Simulation summary

| Crystal | Symmetry | Case | Method | Remark | Result |
|---|---|---|---|---|---|
| amorphous multicomponent oxide with In, Ga and Zn cations in a mole ratio of 10:1:1 | - | O atom (of a hydroxyl; neighbours Zn at 2.08 Å (which has 4 O), In at 2.18 Å (5 O), In at 2.35 Å (6 O); H at 0.985 Å; 0.99 Å from the defect) at interstitial H (charge +1; as a hydroxyl; nearest metals In at 2.5 Å, In at 2.7 Å, Zn at 2.7 Å, In at 2.9 Å and In at 3.1 Å), spectral broadening 1 eV, measured ZnO peak used as the energy calibration standard | r²SCAN with a full core hole | such values missed their lab check; a learned potential made the glass | O K-edge onset energy (σ = 0.25 Mb) 533.60 eV; O K-edge XAS centroid (528–548 eV) 539.09 eV; O K-edge XANES peak energy (peak 1 of 2) 536.9 eV; hν at the 2nd of 2 O K-edge absorption maxima 541.2 eV |
| monoclinic ZrO<sub>2</sub>, space group P21/c, doped with lithium (6.25% of cation sites) and containing 4.69% compensating oxygen vacancies | - | unstressed, disorder represented by a single Zr<sub>30</sub>Li<sub>2</sub>O<sub>61</sub> quasirandom cell | DFT-PBEsol | not checked against measurements | short lattice constant of the pseudocubic cell 5.139 Å; b<sub>pc</sub> (a<sub>pc</sub> ≤ b<sub>pc</sub> ≤ c<sub>pc</sub>) 5.172 Å; longest pseudocubic lattice parameter 5.306 Å |
| Ga-As bond breaking by HF(aq) in GaAs modeled as a GaCl<sub>2</sub>(H<sub>2</sub>O)-AsH<sub>2</sub> cluster | - | explicit solvation by 3 further H2O, 1 mol dm⁻³ etchant, mechanism in which the metal first coordinates the new ligand | ωB97M-V/C-PCM//B3LYP-D4 | this method missed its lab check; includes the metal's uptake of water; the metal may hold too few waters | G<sub>rel</sub> of the reactant complex (RC) at 25 °C, with the infinitely separated reactants set to zero 5.5 kJ mol⁻¹; ΔG at 25 °C from the separated reactants to the first transition state (Ga–F bond formation with hydrogen transfer) 30.6 kJ mol⁻¹; ΔG of the first intermediate (bond unbroken, new non-aqua ligand on the metal) vs. separated reactants at 25 °C 4.1 kJ mol⁻¹; Gibbs energy ΔG of transition state 2 (transfer of hydrogen) relative to the infinitely separated reactants at 25 °C 59.3 kJ mol⁻¹; Gibbs free energy change at 25 °C from the separated reactants to the second intermediate, with the bond intact and a new non-water ligand on the metal center 8.5 kJ mol⁻¹; ΔG of the product complex vs. separated reactants (25 °C) -11.1 kJ mol⁻¹ |
| HfO<sub>2</sub>-covered GaN(0001) | - | Hf atom (bonded to 5 O at 2.01 to 2.28 Å and 1 N at 2.25 Å; 1.1 Å into the amorphous HfO2 from the interface at the N face (000-1) of GaN) in a stack | PBEsol ΔSCF on HSE06 geometries | atoms' shifts narrowly missed their lab check; one small model of the interface; the frozen core made Hf's shifts 21% too large in test molecules | Hf 4f core-level shift with respect to the mean binding energy in the a-HfO<sub>2</sub> interior -0.19 eV; initial-state Hf 4f CLS (vs. a-HfO<sub>2</sub> interior average) -0.09 eV; total minus initial-state Hf 4f core-level shift (both relative to the mean line inside the amorphous HfO<sub>2</sub>) -0.10 eV |
| aluminum nitride AlN | - | Sn-for-Al substitution, μ<sub>tot</sub>(q = +1) = 0 μB, μ<sub>tot</sub>(q = 0) = 1 μB | DD-r²SCAN | one charge is never the lowest (negative U); such values missed their lab check | Franck–Condon shift d<sub>FC</sub> in charge state +1, from the geometry of charge state 0 1.28 eV; Huang–Rhys factor on the q = +1 potential energy surface, starting from the q = 0 structure 30; energy of the effective phonon mode at charge +1, 1D configuration coordinate for the +1/0 transition 39 meV; Franck–Condon shift d<sub>FC</sub> in charge state 0, from the geometry of charge state +1 0.99 eV; Huang–Rhys factor on the q = 0 potential energy surface, starting from the q = +1 structure 23; energy of the effective phonon mode at charge 0, 1D configuration coordinate for the +1/0 transition 38 meV |
| a-Ga-Zn-O (cation ratio Ga:Zn = 2:1) | - | Ga atom (bonded to 5 O at 1.86 to 1.97 Å), sample 2, generated by quenching, no defect introduced | DFT-r2SCAN | such values missed their lab check; a learned potential made the glass | gallium-71 quadrupolar coupling C_Q 15.1 MHz; asymmetry parameter η of the electric field gradient tensor 0.88 |
| scandium impurity at the CSL Σ3 (111)[1-10] symmetric tilt boundary in face-centred cubic copper | - | solute in place of a boundary-plane Cu atom, 1 per 0.66 nm² | DFT-r2SCAN | this method missed its lab check | E<sub>seg</sub> vs. substitutional solute in bulk Cu (E<sub>seg</sub> < 0: segregation favored) 0.06 eV |
| La_Si substitution in the TiN(001)/amorphous SiO<sub>2</sub>/TiN(001) sandwich containing 1.7 extra O per nm² | - | 4-fold O-coordinated site in a-SiO<sub>2</sub>, 9.8 Å from the electrode's outermost plane at interface 2, 8.6×10¹³ cm⁻² | DFT-HSE06 | one site in one model; includes another atom's leaving its site | ΔN<sub>Bader</sub> of the electrode due to the defect (positive for electrons gained) -0.48; nearest-neighbor distance of the La atom, to O 2.15 Å; Bader partial charge of La 2.24 e |
| V_O near the SiO<sub>2</sub>/Si(001) interface, model 2 | - | 1.4 Å into the Si from interface 1, total charge 0, reaction: Si-Si + H2O → Si-OH + H-Si | HISS | one path at one site in one model; may include a change elsewhere in the stack; not checked against measurements | forward barrier height 1.48 eV; reverse energy barrier 1.51 eV; E<sub>FS</sub> − E<sub>IS</sub> -0.03 eV |
| dissociation of adsorbed CH<sub>3</sub>C(CH<sub>2</sub>)OH into adsorbed CH<sub>3</sub>C(CH)OH and H on the Al/Rh-terminated RhAl(110) surface | - | - | RPBE//rev-vdW-DF2 | not checked against measurements | reaction energy relative to isolated adsorbed species, without coadsorbate interactions 0.02 eV |
| zirconium iodide ZrI<sub>4</sub> | C2/c | - | RPBE//rev-vdW-DF2 | not checked against measurements; has imaginary modes | formation energy (from solid Zr and I₂ gas) -0.93 eV atom⁻¹ |
| Ru(CH2CHCHCH2)(PhEt) adsorbed on Ru(10-15) | - | PhEt: ethylbenzene | RPBE//rev-vdW-DF2 | the same calculation in rev-vdW-DF2 missed its lab check | adsorption energy E<sub>ads</sub> (negative = bound) -1.76 eV; ΔE<sub>f</sub> (vs. Ru(s), CH<sub>4</sub>(g), H<sub>2</sub>(g)) 12.86 eV |
| a-SiO<sub>2</sub> (4.1 Si-CH<sub>3</sub>/nm²) | - | butanethiol adsorbed, supercell area of 1.45 nm² | transition-state theory on r²SCAN+rVV10 | not checked against measurements; one patch of a glass that a learned potential made; the slab may have a lower form | E<sub>a</sub>(molecular desorption, 250 °C) in the Arrhenius rate law 0.46 eV; log10 of the attempt frequency for molecular desorption in s⁻¹ at 250 °C 16.8; common logarithm of k<sub>des</sub> in s⁻¹ for the molecularly adsorbed species leaving intact at 150 °C 11.3; common logarithm of k<sub>des</sub> in s⁻¹ for the molecularly adsorbed species leaving intact at 250 °C 12.3; common logarithm of k<sub>des</sub> in s⁻¹ for the molecularly adsorbed species leaving intact at 350 °C 13.0 |
| AlMe3 adsorbed on amorphous HfO2 with 6.7 F per nm² | - | coverage 0.84 per nm², intact | HSE06-D3//r²SCAN+rVV10 | not checked against measurements; one small patch, and a learned potential made the glass; the surface is metastable, as it has a lower form | adsorption energy referenced to half a gas-phase Al2Me6 dimer -1.32 eV |
| Hf(NMe2)4 adsorbed on bare TiN(111), ending in Ti | - | 0.68 intact molecules per nm² | vdW-DF2 | the same calculation in r2SCAN+rVV10 missed its lab check; at best metastable, as a reacted form is lower in r2SCAN+rVV10 | adsorption energy (negative if bound) -1.98 eV |
| silicon (111), monolayer hydrogen-terminated (one H per top Si atom), after 0.9 H per nm² are replaced by fluorine | - | cell area 1.15 nm² | r²SCAN+rVV10 | from a provisional projection | arithmetic mean of the F-Si ICOHP over added F atoms bonded to 1 Si -7.89 eV; average F–Si ICOBI of added F atoms coordinated to 1 Si 0.64 |